Simulation summary

Ru2As3P (Pm) | GLLB-SC | calculated minimum direct band gap: 1.099 eV